When the reaction SiCl3* → SiCl2* + Cl* (decomposition of an adsorbed fragment; the group's Cl moves to a surface Si atom that is two bonds from its site, and its Si atom bonds to a surface Si atom that is bonded to its site) at two neighbouring rebonded atoms at a step's foot (Si-SiCl3 and Si-Cl) on otherwise clean, 2×1-reconstructed (001) face of silicon with rebonded steps of type SB (4.73 nm² cell) is calculated with HSE06-D3(BJ)//r2SCAN+rVV10 (remark: not checked against measurements; a bare dimer is flat rather than buckled in some state; its electronic state is in doubt; the steps were kept buckled, though a level form with spins is lower in some methods), the E_rxn is -0.60 eV and the ΔE_r (product at best site found) is -0.95 eV. When a nearest-neighbor N_{O}–Zr_{Ga} pair in monoclinic gallium oxide (in its lowest form at each charge) is calculated with r²SCAN (remark: the pair may not be bound; its two charges lie on unlike sites or axes; not checked against measurements), the ε(0/+1) − E_v is 0.96 eV, the pressure derivative of the (+1/0) level position above the valence-band maximum is 5 meV/GPa and the linear pressure coefficient of E_CBM − ε(+1/0) is 40 meV/GPa. We ran LDA on r2SCAN+rVV10 geometries on a zero-bias junction of FE Hf0.5Zr0.5O2(001) (Pca2_1) with B-terminated TiB2(0001) on both sides (8 cation planes thick, ordered alloy, AlB2-type TiB2 strained to fit the film, abrupt single-domain model, polarization counted from cubic fluorite) (remark: the same calculation in r2SCAN+rVV10 missed its lab check; includes any change in the interface's bonding) and found that its change in the interfacial barrier E_C − E_F on ferroelectric switching (P away from minus toward the electrode) is -0.94 eV. We ran HSE on an Au_{Zr} center in monoclinic zirconia in P21/c (net spin 1 μB at charge -2 and 0 μB at charge -3, in a metastable form at charge -2) (remark: it has rearranged away from the named sites; such values missed their lab check) and found that its relaxation energy in charge state -2, from the equilibrium geometry of charge state -3 is 1.62 eV and its relaxation energy in charge state -3, from the equilibrium geometry of charge state -2 is 1.71 eV. When the band of the rock of CH3 bonded to N (mixed with the antisymmetric N-C stretch of CH3 bonded to N; the 3rd highest in wavenumber of 3 such; 6 modes per cell) at the reacting site after the step S-H* + Hf(NMe2)4 → S-Hf(NMe2)3* + HNMe2 on fully passivated Ge(100)-2×1 with one SH on each dimer atom along one side of the row and one H on each along the other (1.3 nm² cell) is calculated with rev-vdW-DF2 (remark: not checked against measurements; the product may have lower forms), the IR intensity per cell with the field normal to the surface is 2.7 km/mol. When the reaction Mn* + 2 Cl* + CH3SH(g) → Mn vacancy + MnCl(SCH3)(g) + HCl(g) at a top Mn atom (originally bonded to 5 Cl) on MnCl2(10-14) (1.58 nm² cell) is calculated with rev-vdW-DF2//r2SCAN+rVV10 (remark: r2SCAN+rVV10 missed its lab check on which materials etch), the energy of the overall reaction per atom removed is 2.96 eV. When a C atom (in C5H9O2; bonded to 2 C and O) of reacted acetylacetone (enol) (turned into C5H9O2 (with H from the slab, on Si)) on α-cristobalite SiO2(101) with 4.9 Si-H per nm² (coverage 0.61 per nm²) is calculated with HSE06 ΔSCF on r2SCAN+rVV10 geometries (remark: not checked against measurements; other products may be lower), the C 1s BE relative to C coordinated to O and 2 C in acetylacetone vapor (1.31, 1.38 and 1.49 Å from the adjacent heavy atoms) is -1.49 eV. When indium arsenide (InAs) in F-43m (in compression along [111], other stresses relaxed) is calculated with r²SCAN, the frequency of the softest non-translational phonon mode in a small supercell under 12% compressive strain (negative values denote imaginary modes) is 1.15 THz and the frequency of the softest non-translational phonon mode in a small supercell under 18% compressive strain (negative values denote imaginary modes) is 0.86 THz. We ran PBEsol on HSE06 geometries on Al on Hf's site next to W on Hf's site in HfZrO4 in Pc (polar orthorhombic phase, Hf and Zr in alternate (001) planes, charge -1, spin 1, about C1 symmetry, nucleus: Al with 6 O at 1.89 to 2.13 Å, part of the defect, 3.72 Å from the atom with the most spin) (remark: the isotropic part lacks core polarization) and found that its isotropic ²⁷Al HFCC is 5.76 MHz and its ²⁷Al anisotropic hyperfine constant b (A∥ = a + 2b) is 0.57 MHz. We ran r²SCAN on an In atom (bonded to 5 O; 3.57 Å from the defect) at an O vacancy holding two H (charge +2; as one H on metal and a hydroxyl; the missing O was bonded to 2 In and 1 Ga; nearest metals Ga at 1.9 Å, In at 2.2 Å, In at 2.2 Å, In at 3.4 Å and In at 3.7 Å) in amorphous InGaO_x (In/Ga = 2/1) (remark: such values missed their lab check, which had only other elements; a learned potential made the glass) and found that its nuclear quadrupole interaction constant C_Q(¹¹⁵In) is -176 MHz and its quadrupole asymmetry parameter η is 0.48. We ran r2SCAN+rVV10 on a SrZrO3–BaZrO3 perovskite superlattice with (111) orientation (2 and 2 cation planes in turn, stress-free, space group P-1) (remark: not checked against measurements) and found that its effective coordination number (ECoN) of Ba is 10.8, its maximum displacement of barium atoms from their ideal sites is 0.01 Å, its mean Zr–X distance (X = bonded atom) is 2.097 Å, its shortest Zr bond length is 2.091 Å, its effective coordination number (ECoN) of Zr is 6 and its maximum displacement of zirconium atoms from their ideal sites is 0.04 Å. We ran r²SCAN on wz-AlN with O impurities on 6.25% of anion lattice sites, compensated by vacancies on 2.08% of cation lattice sites ((0001) film at -3% biaxial strain, Al47N45O3 cell, uniform polarization reversal through the layered hexagonal structure) and found that its switched charge density along c divided by two (P_s) is 145.1 μC/cm². We ran rev-vdW-DF2 on a single W atom adsorbed on clean TiC(100) (remark: the same calculation in r2SCAN+rVV10 missed its lab check on metal adatoms) and found that its energy change on adsorbing an isolated atom on the surface (negative if bound) is -5.611 eV. We ran r2SCAN + T-matrix on a C_{O} center in magnesium oxide (MgO) (charge -2) (remark: not checked against measurements; the defect's scattering is probably a little low; a charged defect's resonance can depend on the cell's size) and found that its frequency of the lowest phonon-scattering resonance, sharp or broad, determined from scattering phase shifts is 7.2 THz. We ran DD-r2SCAN on interstitial Fe in α-Al2O3 in R-3c (net spin 1 μB at charge -1 and 2 μB at charge -2) (remark: one charge is never the lowest (negative U); the spin is unsure; a lower electronic state was found; from an extrapolated curve; such values missed their lab check) and found that its relaxation energy in charge state -2, from the equilibrium geometry of charge state -1 is 2.78 eV. We ran rev-vdW-DF2 on the reaction Ti(C6H6)* → Ti* + C6H6* on Si/Ti-terminated Ti5Si3(0001) and found that its Ti–C distance in the transition state, breaking bond is 3.10 Å, its magnitude of the imaginary frequency at the transition state in the rigid-slab approximation is 88 cm-1 and its ΔZPE‡ (forward) is 0.01 eV. We ran LAK with a full core hole on r2SCAN geometries on an O atom (neighbours Zn at 1.93 Å (which has 5 O), Zn at 1.95 Å (4 O), Ga at 2.05 Å (5 O), In at 2.47 Å (4 O); 3.47 Å from the defect) at an O vacancy (charge 0; the missing O was bonded to 1 In, 1 Ga and 1 Zn; nearest metals Ga at 1.5 Å, In at 1.8 Å, Zn at 2.5 Å, Ga at 3.3 Å and Ga at 3.5 Å) in amorphous InGaZnO_x (In/Ga/Zn molar ratio 1/4/1) (1 eV broadening, energy scale calibrated to ZnO's measured peak) (remark: such values missed their lab check; a learned potential made the glass) and found that its leading-edge position of the O K-edge XAS at σ_abs = 0.25 Mb is 531.78 eV, its O K-edge absorption centroid position in the 528–548 eV window is 538.45 eV, its O K-edge NEXAFS peak position (1st of 3) is 534.8 eV, its O K-edge NEXAFS peak energy (2nd peak out of 3) is 537.8 eV and its O K-edge XAS peak energy E_peak (3rd of 3) is 546.4 eV. We ran binary-encounter-Bethe (BEB) theory on Hartree-Fock orbitals with an ωB97M-V threshold on gaseous Mg(EtCp)(NH2) (name: amido(ethylcyclopentadienyl)magnesium) (remark: not checked against measurements) and found that its total electron impact ionisation cross-section at 10 eV is 0.746 Å², its total electron impact ionisation cross-section at 12 eV is 1.87 Å², its total electron impact ionisation cross-section at 15 eV is 3.80 Å², its total electron impact ionisation cross-section at 20 eV is 8.21 Å², its total electron impact ionisation cross-section at 30 eV is 14.7 Å² and its total electron impact ionisation cross-section at 50 eV is 20.0 Å². We ran PBEsol on r2SCAN geometries on Ca in solid solution in tungsten mononitride (WN) in Pm-3m (rich limits set by the pure elements or spontaneous vacancies, ignoring other compounds) (remark: not checked against measurements) and found that its equilibrium E_a for interstitial diffusion from the ground-state site, W-rich is 6.80 eV and its equilibrium E_a for interstitial diffusion from the ground-state site, N-rich is 6.80 eV. When dissolved Li in ZrB2 in P6/mmm (rich limits set by the pure elements or spontaneous vacancies, ignoring other compounds) is calculated with RPBE on r2SCAN geometries (remark: not checked against measurements; may not be converged with the cell's size; this route is in doubt), the equilibrium E_a for interstitial diffusion from the ground-state site, Zr-rich is 3.88 eV and the equilibrium E_a for interstitial diffusion from the ground-state site, B-rich is 6.86 eV. When polar orthorhombic (Pca21) Hf0.5Zr0.5O2 with Er on 6.25% of the cation sites and compensating vacancies on 1.56% of the O sites (clamped to the polar phase's (111) plane at 0% biaxial strain, in its own lowest orientation, one quasi-random Hf15Zr15Er2O63 cell) is calculated with HSE06 on r2SCAN+rVV10 geometries (remark: not checked against measurements; 4f levels left out), the calculated electronic band gap (counting any defect levels) is 4.89 eV. We ran DD-PBE0 on HSE06 geometries on a nearest-neighbor Al_{La}–N_{O} pair in hexagonal lanthanum oxide (charge +2, spin 1/2, on the O site with 4 La at a mean 2.39 Å, about C1 symmetry, nucleus: O with 1 N at 1.37 Å and 5 La at 2.70 to 3.11 Å, 1.37 Å from the atom with the most spin) and found that its a_iso(¹⁷O) is -24.3 MHz, its axial component of the ¹⁷O hyperfine tensor, (A∥ − A_iso)/2 is -43.9 MHz, its oxygen-17 quadrupole coupling constant (QCC) is -11.0 MHz and its ∫(ρ↑ − ρ↓) dV over the atom's Voronoi cell is 0.251 electrons. When the gas-phase protolysis In(CH3)3 + CH3CH(CH3)OH → In(CH3CH(CH3)O)(CH3)2 + CH4 is calculated with ωB97X-D3(BJ), the entropy change from separated reactants to the transition state on the singlet potential energy surface at 298 K and 1 bar is -183.0 J/(mol K) and the change in zero-point energy on going from the free reactants to the singlet transition state is -5.5 kJ/mol. When the band of the antisymmetric Mo-O stretch of O bonded to three Mo (the lower in wavenumber of 2 such; one mode per cell) at the reacting site after the step OH* → O* + H* (earlier: OH is adsorbed alone) on Mo(110) (clean) (1.1 nm² cell) is calculated with r2SCAN+rVV10 (remark: such values missed their lab check in r2SCAN+rVV10; the product may have lower forms), the ν̃_harm is 349 cm-1 and the harmonic wavenumber with deuterium substituted for hydrogen is 349 cm-1. We ran rev-vdW-DF2 on SiH3 adsorbate on Ni/Si-terminated NiSi(111) with a preadsorbed Me-amd density of 1.9 nm⁻² (1.54 nm² cell, Me-amd: N,N'-dimethylacetamidinate) (remark: the layer rearranges into a higher form than its reference, and a lower one may exist; the search may have missed a lower arrangement of the layer) and found that its shortest bond from adsorbate Si to surface Si is 2.35 Å and its d_max(Si-H) within the adsorbate is 1.51 Å. We ran TASK on a Ga dangling bond (backed by three N) with added NH2 near the interface of HfO2 on GaN(0001) (0.7 Å into the GaN from interface 1, the Ga face, (0001), of GaN against HfO2) (remark: one site in one model; a metastable level in HSE06; a lower structure may be missing; the passivant also bonds to other atoms; its depth differs with its charge; the same calculation in HSE06 missed its lab check) and found that its energy of the +2/+1 transition level relative to the valence-band edge of GaN is 0.41 eV. We ran harmonic transition-state theory on RPBE//rev-vdW-DF2 on the reaction NiCp(NO)* → Ni(Cp)* + NO* on Si-terminated NiSi2(111) precovered with 5.2 CH3 per nm² (1.15 nm² cell) (remark: may be too fast, as any rise to the separated fragments isn't counted; the reactant is unbound in this method, so this means little) and found that its log10(k_f/s⁻¹) at 200 °C is 8.9, its log10(k_f/s⁻¹) at 300 °C is 9.7 and its log10(k_f/s⁻¹) at 400 °C is 10.4. When substitutionally Ti-doped Zn2SnO4 (P4122) (12.5% of Zn sites, 3.1×10²¹ cm⁻³) (periodic array of neutral dopants, site beside 6 O, at the undoped r2SCAN lattice, no spin-orbit coupling) is calculated with HSE06 on r2SCAN geometries (remark: not checked against measurements; the valence band edge is ill-defined), the calculated centroid of the majority-spin Ti d-derived in-gap level, measured from the valence band maximum is 2.41 eV, the calculated majority-spin in-gap Ti d level, bottom relative to E_VBM is 2.25 eV, the calculated top of the majority-spin Ti d level in the gap above the valence band edge is 2.51 eV, the filling of the majority-spin titanium d level in the gap is 100 % and the localization on Ti of the majority-spin Ti d level in the gap is 86 %. We ran HSE on a nearest-neighbor In_{Ga}–V_{Ga} pair in gallium nitride (GaN) (net spin 1 μB at charge -2 and 0 μB at charge -3) and found that its ε(-3/-2) − E_v is 2.25 eV and its E_c − ε(-3/-2) is 0.96 eV. When Au on Sn's site in rutile SnO2 in P42/mnm (charge 0, spin 1/2, about C2h symmetry, nucleus: Sn with 6 O at 2.05 to 2.09 Å, 3.71 Å from the atom with the most spin, mean of 4 alike) is calculated with PBEsol on HSE06 geometries, the ∫(ρ↑ − ρ↓) dV over the atom's Voronoi cell is 0.001 electrons. When the CH3CH2OH* → CH3CH2O* + H* step on the (0001) facet of Ru precovered with 2.9 TMM per nm² (1.02 nm² cell, tmm: trimethylenemethane) is calculated with optB88-vdW//rev-vdW-DF2 (remark: the same calculation in rev-vdW-DF2 missed its lab check on clean surfaces' barriers; it binds differently on the clean surface), the change in apparent activation energy relative to the clean surface, both measured from the gas phase is 0.49 eV. When a Na_{Ga} center in indium gallium zinc oxide (ZnInGaO4) in R3m is calculated with HSE (remark: the host's gap may be too narrow), the ε(-1/0) − E_v is 0.56 eV.